With B2GP-PLYP-D3(BJ)//ωB97X-D3(BJ), we obtain for gaseous Ti(NH2)(NMe2)⁻ (doublet, anion of: amido(dimethylamido)titanium) (remark: spin-contaminated) a ΔE_elec (quartet − doublet) of 0.37 eV. Calculations on gaseous TiF(NMe2)⁻ (doublet, anion of: (dimethylamido)fluorotitanium) with ωB97M-V//ωB97X-D3(BJ) yield a ΔE_elec (quartet − doublet) of 0.40 eV. Calculations on gaseous MoOCl(NH2)⁻ (doublet, anion of: amidochlorooxomolybdenum) with B2GP-PLYP-D3(BJ)//ωB97X-D3(BJ) yield a ΔE_elec (quartet − doublet) of 0.37 eV. Calculations on gaseous Rh(Me-amd)⁺ (doublet, cation of: (N,N'-dimethylacetamidinato)rhodium) with ωB97M-V//ωB97X-D3(BJ) yield a ΔE_elec (quartet − doublet) of 0.44 eV. Calculations on gaseous Ru(iPrCp) (name: (isopropylcyclopentadienyl)ruthenium) with B2GP-PLYP-D3(BJ)//ωB97X-D3(BJ) yield a ΔE_elec (quartet − doublet) of 0.52 eV. Calculations on gaseous Ru(CO)(PMe3)⁻ (doublet, anion of: carbonyl(trimethylphosphine)ruthenium) with PBE0-D3(BJ)//ωB97X-D3(BJ) yield a ΔE_elec (quartet − doublet) of 0.29 eV. Calculations on gaseous MoCp(NH2)⁻ (doublet, anion of: amido(cyclopentadienyl)molybdenum) with r2SCAN-D4//ωB97X-D3(BJ) yield a ΔE_elec (quartet − doublet) of 0.17 eV. With ωB97M-V//ωB97X-D3(BJ), we obtain for gaseous ZrHCl⁻ (doublet, anion of: chlorohydridozirconium) a ΔE_elec (quartet − doublet) of 0.28 eV. With ωB97M-V//ωB97X-D3(BJ), we obtain for gaseous RhCl(NH2) (name: amidochlororhodium) (remark: a ground state's spin is unsure) a ΔE_elec (quartet − doublet) of 0.04 eV. With r2SCAN-D4//ωB97X-D3(BJ), we obtain for gaseous RuOF (name: fluorooxoruthenium) (remark: a ground state's spin is unsure) a ΔE_elec (quartet − doublet) of -0.03 eV. Calculations on gaseous Nb(OH)3⁻ (doublet, anion of: trihydroxoniobium) with ωB97M-V//ωB97X-D3(BJ) yield a ΔE_elec (quartet − doublet) of 0.16 eV. Calculations on gaseous Ti(NH2)2⁻ (doublet, anion of: diamidotitanium) with B2GP-PLYP-D3(BJ)//ωB97X-D3(BJ) (remark: spin-contaminated) yield a ΔE_elec (quartet − doublet) of 0.43 eV. With r2SCAN-D4//ωB97X-D3(BJ), we obtain for gaseous TaCl2(OMe)⁻ (doublet, anion of: dichloro(methoxo)tantalum) a ΔE_elec (quartet − doublet) of 0.11 eV. With ωB97M-V//ωB97X-D3(BJ), we obtain for gaseous RuH2F2⁻ (doublet, anion of: difluorodihydridoruthenium) a ΔE_elec (quartet − doublet) of 0.34 eV. With ωB97M-V//ωB97X-D3(BJ), we obtain for gaseous IrCl3⁺ (doublet, cation of: iridium trichloride) (remark: a ground state's spin is unsure) a ΔE_elec (quartet − doublet) of 0.06 eV. Calculations on gaseous Nb(OEt)3⁻ (doublet, anion of: triethoxoniobium) with r2SCAN-D4//ωB97X-D3(BJ) (remark: the ion is at best metastable) yield a ΔE_elec (quartet − doublet) of 0.03 eV. Calculations on gaseous RuClBr3⁺ (doublet, cation of: tribromochlororuthenium) with r2SCAN-D4//ωB97X-D3(BJ) yield a ΔE_elec (quartet − doublet) of 0.16 eV. With B2GP-PLYP-D3(BJ)//ωB97X-D3(BJ), we obtain for gaseous Ir(thd)⁻ (doublet, anion of: (2,2,6,6-tetramethyl-3,5-heptanedionato)iridium) (remark: a ground state's spin is unsure; spin-contaminated) a ΔE_elec (quartet − doublet) of 0.08 eV. Calculations on gaseous Ru(tBu-dad)⁻ (doublet, anion of: (1,4-di-tert-butyl-1,4-diazabutadiene)ruthenium) with B2GP-PLYP-D3(BJ)//ωB97X-D3(BJ) yield a ΔE_elec (quartet − doublet) of 0.35 eV. With PBE0-D3(BJ)//ωB97X-D3(BJ), we obtain for gaseous FeI(CO)3 (name: tricarbonyliodoiron) (remark: a ground state's spin is unsure) a ΔE_elec (quartet − doublet) of 0.13 eV. With r2SCAN-D4//ωB97X-D3(BJ), we obtain for gaseous Rh(NH2)2 (name: diamidorhodium) a ΔE_elec (quartet − doublet) of 0.43 eV. Calculations on gaseous NiCl2(OMe2)⁺ (doublet, cation of: dichloro(dimethyl ether)nickel) with PBE0-D3(BJ)//ωB97X-D3(BJ) (remark: a ground state's spin is unsure) yield a ΔE_elec (quartet − doublet) of -0.10 eV. With ωB97M-V//ωB97X-D3(BJ), we obtain for gaseous RuCl2(CO)2⁺ (doublet, cation of: dicarbonyldichlororuthenium) (remark: a ground state's spin is unsure) a ΔE_elec (quartet − doublet) of -0.07 eV. Calculations on gaseous RuHF3⁺ (doublet, cation of: trifluorohydridoruthenium) with PBE0-D3(BJ)//ωB97X-D3(BJ) yield a ΔE_elec (quartet − doublet) of 0.36 eV. Calculations on gaseous PtO(OH) (name: hydroxooxoplatinum) with PBE0-D3(BJ)//ωB97X-D3(BJ) yield a ΔE_elec (quartet − doublet) of 0.39 eV. Calculations on gaseous RhMe⁺ (doublet, cation of: methylrhodium) with ωB97M-V//ωB97X-D3(BJ) yield a ΔE_elec (quartet − doublet) of 0.40 eV. With B2GP-PLYP-D3(BJ)//ωB97X-D3(BJ), we obtain for gaseous IrS2 (name: iridium disulfide) a ΔE_elec (quartet − doublet) of 0.10 eV. With B2GP-PLYP-D3(BJ)//ωB97X-D3(BJ), we obtain for gaseous MoCpMe(CO)⁺ (doublet, cation of: carbonyl(cyclopentadienyl)(methyl)molybdenum) a ΔE_elec (quartet − doublet) of 0.62 eV. With PBE0-D3(BJ)//ωB97X-D3(BJ), we obtain for gaseous ReOCl⁻ (doublet, anion of: chlorooxorhenium) a ΔE_elec (quartet − doublet) of 0.26 eV. With PBE0-D3(BJ)//ωB97X-D3(BJ), we obtain for gaseous MoCpH(CO)⁻ (doublet, anion of: carbonyl(cyclopentadienyl)hydridomolybdenum) (remark: a ground state's spin is unsure) a ΔE_elec (quartet − doublet) of 0.16 eV. Calculations on gaseous CoBr(CO)3⁺ (doublet, cation of: bromotricarbonylcobalt) with PBE0-D3(BJ)//ωB97X-D3(BJ) (remark: a ground state's spin is unsure) yield a ΔE_elec (quartet − doublet) of 0.03 eV. With ωB97M-V//ωB97X-D3(BJ), we obtain for gaseous MoOCl(NEt2)⁻ (doublet, anion of: chloro(diethylamido)oxomolybdenum) a ΔE_elec (quartet − doublet) of 0.24 eV.